Simulation summary

Q: What does PBEsol on r²SCAN geometries give for interstitial copper (Cuᵢ) diffusion in Nb (Im3̄m, #229) (remark: the same calculation in r2SCAN missed its lab check)?
A: The maximum saddle-point energy along the path, referenced to the guest atom on a substitutional site is 2.70 eV.

Task: estimate the HSE06 on r²SCAN geometries result for a Zn atom (bonded to 4 O; 2.27 Å from the defect) at an O vacancy (charge +2; the missing O was bonded to 2 In and 1 Zn; nearest metals In at 2.2 Å, Zn at 2.3 Å, In at 2.4 Å, Ga at 3.2 Å and In at 3.5 Å) in low-density amorphous structure of InGaZnO₄ at 4.75 grams per cubic centimetre (remark: such values missed their lab check; a learned potential made the glass; includes a lasting rearrangement of the glass).
Answer: ⁶⁷Zn quadrupole coupling constant (C_Q) 43.0 MHz

Q: What does PBE0-D3(BJ)//ωB97X-D3(BJ) (ωB97X-V for some structures) give for the gas-phase reaction MoOF4 + SiH3OH → Mo(OSiH3)(OH)F4 (second reactant: a molecular model of a lone silanol, in its smallest model; surface modeled: silica) (remark: not checked against measurements)?
A: The ΔH‡ (298 K, singlet path, vs. separated reactants) is 81.2 kJ/mol.

Task: estimate the ωB97M-V//ωB97X-D3(BJ) result for the gas-phase dissociative electron attachment e⁻ + TeH(OSiMe3) → Te(OSiMe3)⁻ + H (remark: not checked against measurements).
Answer: 0 K thermochemical threshold energy 0.56 eV